Calculated properties

| Crystal | Symmetry | System | Functional | Result |
|---|---|---|---|---|
| Cd2Mn2SeTe3 | P3m1 | - | WC | N(E) within ~0.2 eV of E_F 0.285 states/eV per atom; DOS spin polarization near E_F -6.50 %; highest spin magnetic moment among all atomic sites 4.499 Bohr magnetons |
| TaOTe | Cmmm | - | DFT-r2SCAN | N(E) within ~0.2 eV of E_F 0.546 states/eV per atom |
| NbCd3 | Pm-3m | - | DFT-r2SCAN | N(E) within ~0.2 eV of E_F 0.409 states/eV per atom; mean magnitude of the group velocity on the Fermi surface 4.966 10⁵ m/s; Hill-averaged shear modulus G_H 52.57 GPa; Hill-averaged Young's modulus 135.4 GPa; single-crystal elastic constant C11 155.2 GPa; single-crystal elastic constant C12 82.15 GPa |
| orthorhombic PtSi | - | under biaxial strain of -4.5% in the (001) plane | DFT-PBE | N(E) within ~0.2 eV of E_F 0.274 states/eV per atom |
| Ti2CuAl | P4/mmm | [001], [110] shear strain component = +1.8% | DFT (LDA) | N(E) within ~0.2 eV of E_F 1.006 states/eV per atom |
| Sc5N4P | I4/m | under biaxial strain of +0.75% in the (001) plane | DFT-PBE | N(E) within ~0.2 eV of E_F 0.063 states/eV per atom; E_strained − E_unstrained 1.576 meV/atom; average in-plane normal stress (+ tensile, − compressive) 2.733 GPa |
| FePtPdNi | Pmmm | +2.4% (100) biaxial strain, out-of-plane dimension fixed | DFT-PBEsol | N(E) within ~0.2 eV of E_F 0.881 states/eV per atom; DOS spin polarization near E_F -57.92 %; highest spin magnetic moment among all atomic sites 3.187 Bohr magnetons; E_strained − E_unstrained 20.87 meV/atom; average in-plane normal stress (+ tensile, − compressive) 10.21 GPa |
| bcc Ti | - | - | DFT (LDA) | N(E) within ~0.2 eV of E_F 2.147 states/eV per atom; mean magnitude of the group velocity on the Fermi surface 3.134 10⁵ m/s |